First-principles data

formula & space group & functional & remark & result \\
\hline
rhombohedral BeMgSe4Zn2 & R3m & GGA-PBEsol & - & elastic constant C13 37.57 GPa; elastic constant C33 120.9 GPa; elastic constant C44 20.48 GPa; VRH Poisson's ratio 0.318; polycrystalline longitudinal sound velocity 4.592 km s⁻¹; vt (polycrystal) 2.373 km s⁻¹ \\
tetragonal CdMg2Se4Zn & P-42m & GGA-PBEsol & - & elastic constant C13 45.37 GPa; elastic constant C33 65.43 GPa; elastic constant C44 24.27 GPa; VRH Poisson's ratio 0.351; polycrystalline longitudinal sound velocity 4.157 km s⁻¹; vt (polycrystal) 1.992 km s⁻¹ \\
rhombohedral Br2Sr2Te & R-3m & DFT-LDA & - & elastic constant C13 13.28 GPa; elastic constant C33 22.84 GPa; elastic constant C44 7.97 GPa; VRH Poisson's ratio 0.292 \\
rhombohedral H6IrLa & R-3m & GGA-PBEsol & - & elastic constant C13 41.95 GPa; elastic constant C33 118.3 GPa; elastic constant C44 43.79 GPa; VRH Poisson's ratio 0.233; polycrystalline longitudinal sound velocity 4.238 km s⁻¹; vt (polycrystal) 2.502 km s⁻¹ \\
Al5P2As3 & I-4m2 & GGA-PBEsol & - & elastic constant C13 58.97 GPa; elastic constant C33 114.9 GPa; elastic constant C44 54.23 GPa; VRH Poisson's ratio 0.272; theoretical Vickers hardness (Hv, empirical model) 6.323 GPa; polycrystalline longitudinal sound velocity 6.461 km s⁻¹ \\
tetragonal Ga2LaMn2 & I4/mmm & HSE & not the ground state & elastic constant C13 48.27 GPa; elastic constant C33 100.5 GPa; elastic constant C44 54.80 GPa; highest spin moment of any atom 4.407 μB; VRH Poisson's ratio 0.224; polycrystalline longitudinal sound velocity 4.601 km s⁻¹ \\
Mg5S4Se & I4/mmm & r²SCAN & - & elastic constant C13 42.86 GPa; elastic constant C33 146.3 GPa; elastic constant C44 57.77 GPa; VRH Poisson's ratio 0.211; polycrystalline longitudinal sound velocity 7.077 km s⁻¹; vt (polycrystal) 4.280 km s⁻¹ \\
Zn3Cd2HgTe6 & P3m1 & GGA-PBEsol & - & elastic constant C13 29.41 GPa; elastic constant C33 81.90 GPa; elastic constant C44 15.58 GPa; VRH Poisson's ratio 0.325; polycrystalline longitudinal sound velocity 3.331 km s⁻¹; vt (polycrystal) 1.695 km s⁻¹ \\
tetragonal AsIn2LiTe2 & I-4m2 & LDA+SOC & - & elastic constant C13 28.11 GPa; elastic constant C33 45.64 GPa; elastic constant C44 14.15 GPa; VRH Poisson's ratio 0.327; polycrystalline longitudinal sound velocity 3.254 km s⁻¹; vt (polycrystal) 1.651 km s⁻¹ \\
Be2CuScTe4 & I-42m & GGA-PBEsol & - & elastic constant C13 48.09 GPa; elastic constant C33 91.05 GPa; elastic constant C44 16.33 GPa; VRH Poisson's ratio 0.363; polycrystalline longitudinal sound velocity 3.841 km s⁻¹; vt (polycrystal) 1.779 km s⁻¹ \\
rhombohedral BeCdTe4Zn2 & R3m & GGA-PBEsol & - & elastic constant C13 30.08 GPa; elastic constant C33 98.04 GPa; elastic constant C44 19.20 GPa; VRH Poisson's ratio 0.303; polycrystalline longitudinal sound velocity 3.725 km s⁻¹; vt (polycrystal) 1.982 km s⁻¹ \\
CsBeP & P4/nmm & GGA-PBEsol & - & elastic constant C13 3.92 GPa; elastic constant C33 2.95 GPa; elastic constant C44 4.99 GPa; VRH Poisson's ratio 0.120; polycrystalline longitudinal sound velocity 2.548 km s⁻¹; vt (polycrystal) 1.674 km s⁻¹ \\
tetragonal MgNSSc & P4/mmm & GGA-PBEsol & - & elastic constant C13 50.70 GPa; elastic constant C33 210.6 GPa; elastic constant C44 76.62 GPa; VRH Poisson's ratio 0.206; polycrystalline longitudinal sound velocity 8.536 km s⁻¹; vt (polycrystal) 5.193 km s⁻¹ \\
tetragonal BLiS2 & I-42d & GGA-PBEsol & - & elastic constant C13 59.82 GPa; elastic constant C33 83.31 GPa; elastic constant C44 58.07 GPa; VRH Poisson's ratio 0.280; polycrystalline longitudinal sound velocity 7.229 km s⁻¹; vt (polycrystal) 3.993 km s⁻¹ \\
MgPtPd2 & P4/mmm & HSE & - & elastic constant C13 140.2 GPa; elastic constant C33 197.8 GPa; elastic constant C44 77.48 GPa; VRH Poisson's ratio 0.354; polycrystalline longitudinal sound velocity 4.340 km s⁻¹; vt (polycrystal) 2.061 km s⁻¹ \\
tetragonal LiN2V & I-42d & HSE & - & elastic constant C13 77.07 GPa; elastic constant C33 166.5 GPa; elastic constant C44 70.06 GPa; VRH Poisson's ratio 0.256; polycrystalline longitudinal sound velocity 7.228 km s⁻¹; vt (polycrystal) 4.140 km s⁻¹ \\
rhombohedral SbScSnTe4 & R3m & rVV10 & - & elastic constant C13 24.84 GPa; elastic constant C33 56.81 GPa; elastic constant C44 25.43 GPa; VRH Poisson's ratio 0.261 \\
tetragonal HfO4Pt & I41md & SG4 & - & elastic constant C13 205.3 GPa; elastic constant C33 392.9 GPa; elastic constant C44 86.37 GPa; VRH Poisson's ratio 0.346; polycrystalline longitudinal sound velocity 5.784 km s⁻¹; vt (polycrystal) 2.803 km s⁻¹ \\
tetragonal CuHfNi & I4mm & GGA-PBEsol & - & elastic constant C13 119.4 GPa; elastic constant C33 291.6 GPa; elastic constant C44 62.30 GPa; ħω_p (directional average) 4.406 eV; in-plane Drude plasma frequency 4.659 eV; c-axis Drude plasma frequency 3.849 eV \\
BaNiBiO6 & P312 & GGA-PBEsol & - & elastic constant C13 54.76 GPa; elastic constant C33 97.75 GPa; elastic constant C44 31.22 GPa; highest spin moment of any atom 0.279 μB; VRH Poisson's ratio 0.382; polycrystalline longitudinal sound velocity 4.365 km s⁻¹ \\
Sr4BiTe2Br & I4/mmm & GAM & - & elastic constant C13 10.93 GPa; elastic constant C33 42.92 GPa; elastic constant C44 12.99 GPa; VRH Poisson's ratio 0.235; polycrystalline longitudinal sound velocity 3.158 km s⁻¹; vt (polycrystal) 1.858 km s⁻¹ \\
tetragonal IrPd & P4/mmm & vdW-DF & - & elastic constant C13 173.1 GPa; elastic constant C33 271.6 GPa; elastic constant C44 115.3 GPa; ħω_p (directional average) 7.102 eV; in-plane Drude plasma frequency 7.293 eV; c-axis Drude plasma frequency 6.703 eV \\
tetragonal AlRh2Zn & P4/mmm & GGA-PBEsol & - & elastic constant C13 151.9 GPa; elastic constant C33 311.2 GPa; elastic constant C44 119.6 GPa; ħω_p (directional average) 5.879 eV; in-plane Drude plasma frequency 6.025 eV; c-axis Drude plasma frequency 5.577 eV \\
rhombohedral CrHf2Mn3 & R-3m & GGA-PBEsol & - & elastic constant C13 158.0 GPa; elastic constant C33 319.4 GPa; elastic constant C44 61.46 GPa; highest spin moment of any atom 0.874 μB; VRH Poisson's ratio 0.348; polycrystalline longitudinal sound velocity 5.010 km s⁻¹ \\